{"compound": "vanadium dioxide (VO2)", "space_group": "#31", "method": "PBE+U", "remark": "the magnetic order is undecided", "magnetic moment [Bohr magnetons per atom]": 0.3}
{"compound": "pyrochlore lutetium titanate", "method": "DFT-HSE06", "magnetic moment [Bohr magnetons per atom]": 0.0}
{"compound": "Pb3Tc4O12", "space_group": "#123", "method": "DFT-PBEsol", "magnetic moment [Bohr magnetons per atom]": 0.0}
{"compound": "Cs4RbPtAu3", "space_group": "#194", "method": "DFT-PBE", "magnetic moment [Bohr magnetons per atom]": 0.0}
{"compound": "YOs4B4", "space_group": "#86", "method": "DFT-r2SCAN", "magnetic moment [Bohr magnetons per atom]": 0.0}
{"compound": "bismuth telluride iodide (BiTeI)", "space_group": "#131", "method": "r2SCAN+rVV10", "magnetic moment [Bohr magnetons per atom]": 0.0}
{"compound": "Cs3TlSn4", "space_group": "#63", "method": "DFT-PBE", "magnetic moment [Bohr magnetons per atom]": 0.0}
{"compound": "Co4RhH", "space_group": "#87", "method": "DFT-r2SCAN", "magnetic moment [Bohr magnetons per atom]": 1.4}
{"compound": "NaLaOsN4", "space_group": "#4", "method": "DFT-r2SCAN", "magnetic moment [Bohr magnetons per atom]": 0.0}
{"compound": "terbium sesquisulfide (Tb2S3)", "space_group": "#167", "method": "DFT-r2SCAN", "remark": "4f moments left out", "magnetic moment [Bohr magnetons per atom]": 0.0}
{"compound": "gallium orthophosphate (GaPO4)", "space_group": "#82", "method": "DFT-r2SCAN", "magnetic moment [Bohr magnetons per atom]": 0.0}
{"compound": "Na3Cu(PO4)2", "space_group": "#12", "method": "DFT-r2SCAN", "magnetic moment [Bohr magnetons per atom]": 0.0}
{"compound": "Ba6Mo3O11", "space_group": "#71", "method": "r2SCAN+U", "magnetic moment [Bohr magnetons per atom]": 0.0}
{"compound": "Cs3(SeO4)F", "space_group": "#215", "method": "r2SCAN+rVV10", "magnetic moment [Bohr magnetons per atom]": 0.0}
{"compound": "La(OH)3·5H2O", "space_group": "Cm", "method": "r2SCAN+rVV10", "magnetic moment [Bohr magnetons per atom]": 0.0}
{"compound": "CsHgSbTe3", "space_group": "#9", "method": "r2SCAN+rVV10", "magnetic moment [Bohr magnetons per atom]": 0.0}
{"compound": "Ge5Sb2Te5", "space_group": "#6", "method": "r2SCAN+D4", "magnetic moment [Bohr magnetons per atom]": 0.0}
{"compound": "Ba2AcTaO6", "space_group": "#12", "method": "DFT-r2SCAN", "magnetic moment [Bohr magnetons per atom]": 0.0}
{"compound": "Fe3CrO6", "space_group": "#146", "method": "DFT-r2SCAN", "magnetic moment [Bohr magnetons per atom]": 0.2}
{"compound": "NaV3Se4", "space_group": "C2/m", "method": "DFT-r2SCAN", "magnetic moment [Bohr magnetons per atom]": 0.0}
{"compound": "Ba2H3I", "space_group": "#164", "method": "DFT-HSE06", "magnetic moment [Bohr magnetons per atom]": 0.0}
{"compound": "RbMn3CrO8", "space_group": "#166", "method": "r2SCAN+rVV10", "magnetic moment [Bohr magnetons per atom]": 0.0}
{"compound": "RbMnF4", "space_group": "#140", "method": "DFT-PBE", "magnetic moment [Bohr magnetons per atom]": 0.0}
{"compound": "OsGe4P4", "space_group": "#1", "method": "DFT-r2SCAN", "magnetic moment [Bohr magnetons per atom]": 0.0}
{"compound": "CsZn4As3", "space_group": "#123", "method": "DFT-r2SCAN", "magnetic moment [Bohr magnetons per atom]": 0.0}
{"compound": "Cs9I4Cl5", "space_group": "#139", "method": "DFT-PBE", "magnetic moment [Bohr magnetons per atom]": 0.0}
{"compound": "potassium dithioferrate (KFeS2)", "space_group": "#15", "method": "DFT-PBE", "magnetic moment [Bohr magnetons per atom]": 0.0}
{"compound": "OsAsTe", "space_group": "#18", "method": "DFT-r2SCAN", "magnetic moment [Bohr magnetons per atom]": 0.0}
{"compound": "Mg2Rh5H13", "space_group": "P4/mmm", "method": "DFT-r2SCAN", "magnetic moment [Bohr magnetons per atom]": 0.0}
{"compound": "dicobalt silicide (Co2Si)", "space_group": "#62", "method": "DFT-PBEsol", "remark": "the magnetic order is undecided", "magnetic moment [Bohr magnetons per atom]": 0.1}
{"compound": "Tm3Lu4Ir2S2", "space_group": "#44", "method": "DFT-PBE", "remark": "4f moments left out", "magnetic moment [Bohr magnetons per atom]": 0.0}
{"compound": "ScV2H7", "space_group": "#63", "method": "DFT-r2SCAN", "magnetic moment [Bohr magnetons per atom]": 0.0}